DFT results

Within PET-OMAD-S (machine-learned potential), monoclinic ordered CdS0.5Se0.5 (space group Cm, #8) is found to have an energy per atom referenced to the Cm-ordered phase with 44% unlike pairs of 1.562 meV/atom.